At the HSE level, the (1 1 0) Ba2LuO6W surface in Fm-3m (thickness t = 5.9 Å) (remark: doubtful: it includes the strain energy of another functional's geometry) shows an E_surf of 1.07 J m-2.
At the GGA-PBEsol level, the (1 0 0) Ir3Rh surface in I4/mmm (thickness t = 5.7 Å) shows an E_surf of 3.20 J m-2.